Simulation summary

Sr2Cu3NbO6 [P63/mcm], (10-10) surface / r2SCAN / ionization potential 2.99 eV
monoclinic NaAgMgSnO4 [P2_1/c, monoclinic], (101) face / r²SCAN+rVV10 / ionization potential 5.00 eV
2H-AuAlO2 [P6_3/mmc, hexagonal], (10-10) face / r2SCAN / ionization potential 4.78 eV
Lu2Mg2Si2Te [R-3m], (01-15) surface / r²SCAN+rVV10 / ionization potential 3.90 eV
alpha-Zn3V2O8, (130) face / r2SCAN / ionization potential 7.93 eV
tetragonal Mg2CdTe3 [P4_2/mmc, tetragonal], (111) face / r²SCAN+rVV10 / ionization potential 5.69 eV
SrAs [Immm], (011) surface / r2SCAN / ionization potential 2.42 eV
orthorhombic YB3O6 [Pbcn, orthorhombic], (100) face / r²SCAN+rVV10 / ionization potential 7.85 eV
BaCaH4 [P21/m], (100) surface / r2SCAN / ionization potential 4.93 eV
triclinic Cs2Ni5Al2O6(AsO4)2 [P-1, triclinic], (001) face / r²SCAN+U+rVV10 / ionization potential 3.24 eV
monoclinic InGa2Te3 [C2/m, monoclinic], (20-1) face / r²SCAN+rVV10 / ionization potential 5.24 eV
monoclinic NaNi2CoO6 [C2/m, monoclinic], (001) face, spin-restricted / r²SCAN+U+rVV10 / ionization potential 4.51 eV
orthorhombic CaPb2S3 [Immm, orthorhombic], (001) face / r²SCAN+rVV10 / ionization potential 4.56 eV
As2S3 [P63cm], (11-20) surface / r²SCAN+rVV10 / ionization potential 5.43 eV
Ca2As2O7 [P-1], (100) surface / r2SCAN / ionization potential 7.11 eV
tetragonal Ba4Nd2Cu5TaO14 [P4/mbm, tetragonal], (100) face / r2SCAN (remark: 4f levels left out) / ionization potential 4.91 eV
orthorhombic Cs2CuBi [Cmcm, orthorhombic], (100) face / r2SCAN / ionization potential 1.55 eV
orthorhombic Sr3Sn2O7 [Cmcm, orthorhombic], (100) face / r2SCAN / ionization potential 4.50 eV
SrCaSiO4 [P21/c], (001) surface / r2SCAN / ionization potential 4.98 eV
triclinic Au2SiS3 [P-1, triclinic], (101) face / r²SCAN+rVV10 / ionization potential 6.13 eV
orthorhombic Y2SeS2 [Immm, orthorhombic], (011) face / r²SCAN+rVV10 / ionization potential 6.21 eV
Ag2HgGeS4 [Pc], (010) surface / r2SCAN / ionization potential 5.94 eV
triclinic Bi2Sn5O13 [P-1, triclinic], (011) face / r²SCAN+rVV10 / ionization potential 6.46 eV
monoclinic PbSi2O5 [P2_1/c, monoclinic], (001) face / r2SCAN / ionization potential 5.82 eV